{"formula": "CaIn2S4", "sg": "Fd-3m", "case": "(210) surface", "xc": "r2SCAN", "surface formation energy [J m⁻²]": 0.53}
{"formula": "orthorhombic Ag₄Bi₃", "sg": "Immm, no. 71", "xc": "r2SCAN, from the optical spectrum", "intraband plasma energy ħω_p [eV]": 5.79}
{"formula": "monoclinic Cs₈KYZr₃As₈", "sg": "C2, no. 5", "xc": "r2SCAN", "enthalpy of formation [eV/atom]": -0.89}
{"formula": "orthorhombic Nb₃SiC", "sg": "Cmcm, no. 63", "xc": "r2SCAN", "magnetic moment [μB per atom]": 0.00}